OFR2 gives IrCoNi2Al4 [Amm2] a density of states N(E) averaged over approximately E_F ± 0.2 eV of 0.394 states/eV per atom, a spin polarization P close to the Fermi level of -6.92 % and a max. atomic spin moment m_s of 0.654 μ_B.

MS0 predicts that tetragonal Nb3Mo3Ni2 [No. 99] has a cell volume per atom of 15.2 Å3/atom.

GGA-PBEsol gives orthorhombic ordered Zr0.75Hf0.25O2 [No. 25] ([100]–[010] shear strain: +3%) a low-frequency dielectric constant of 53.7.

r²SCAN predicts that In7PAs4Sb2 [R3m] has a shear modulus (VRH average) of 26.15 GPa, an aggregate Young's modulus Y (VRH) of 67.45 GPa, an elastic stiffness constant C11 of 92.63 GPa, an elastic stiffness constant C12 of 36.61 GPa, an elastic stiffness constant C13 of 30.16 GPa and an elastic stiffness constant C33 of 102.0 GPa.

r²SCAN gives trigonal K2AgF3 [No. 164] a theoretical minimum vertical band gap of 2.555 eV.

r²SCAN gives hexagonal MoNi7 [No. 187] ((0001) in-plane biaxial strain of +1%) an out-of-plane strain ε_⊥ for the (0001) orientation of -0.733 %.

rVV10 predicts that rhombohedral BiInSe3 [No. 160] (remark: doubtful) has a m_e* of 0.21 m₀.

r²SCAN predicts that AuMnS2 [P2/c] (remark: doubtful: it relaxed to a cell whose proportions differ from the given one's by over 8%) has a magnetic moment of 1.00 μB/atom.

GGA-PBEsol gives rhombohedral MgHg3SeTe3 [No. 160] a bulk modulus of 42 GPa.

PET-MAD-S 1.6 (machine-learned potential) predicts that Hf5Ir4Pd [P4/mmm] (remark: without LO-TO splitting) has a maximum zone-center phonon frequency (no LO-TO splitting) of 166 1/cm.

r²SCAN predicts that monoclinic MgAl2Nb6C3 [No. 9] has a cell volume per atom of 14.9 Å3/atom.

r²SCAN predicts that rhombohedral BaNi3 [No. 166] ((0001) in-plane biaxial strain of +3%) has an out-of-plane strain ε_⊥ for the (0001) orientation of -0.974 %.